CdMn2Br6 (C2/m, No. 12), nanosheet, 1L by TM -> largest on-site spin moment 4.458 Bohr magnetons